crystal & symmetry & functional & formation enthalpy [eV per atom] & experiment \\
\hline
SrIr2Sn2 & P4/nmm & r²SCAN+rVV10 & -0.52 & - \\
Ba2CdS3 & Pnma & r²SCAN & -1.91 & - \\
Mg2Ga2S5 & P-3m1 & rev-vdW-DF2 & -1.09 & - \\
CuO6V2 & #2 & HSEsol & -2.06 & - \\
Bi2O5Zn & #61 & r²SCAN & -1.20 & - \\
Cd3HoPb & #65 & r²SCAN & -0.30 & - \\
Ge3Nb3Sc2 & #38 & r²SCAN & -0.70 & - \\
La3RhO6 & P21/c & HSE & -2.80 & - \\
As3CuSn2 & #9 & GGA-PBEsol & -0.03 & - \\
GeS2 & #227 & r²SCAN & -0.24 & GeS2 (phase not stated): formation enthalpy -125.4 kJ/mol (298 K) \\
ordered Mg0.2Hg0.8Te & #119 & HSE & -0.43 & - \\
ordered HfGe0.5Si1.5 & #20 & r²SCAN & -0.46 & - \\
AlFe4Ge & #12 & r²SCAN & -0.11 & - \\
AlNiTh & #189 & r²SCAN & -0.60 & - \\
Ag2LaSb2 & #129 & r²SCAN+rVV10 & -0.49 & - \\
AsBiSe2Te & #160 & optB88-vdW & -0.22 & - \\